DFT results

Q: What does a model fitted to full electron-phonon transport (PBEsol, on bands fitted to HSE06's) give for MgZnS$_2$ in P$\bar{4}$m2?
A: The n-type PF_max is 3.7 μW/(cm K²).